r2SCAN+rVV10 run on Sr2MnSnO6 (I4/m), -2.4% biaxial strain in the (001) plane finished: largest spin moment on one atom = 2.578 μB, energy relative to the unstrained cell = 14.86 meV/atom, mean in-plane stress, positive in tension = -8.536 GPa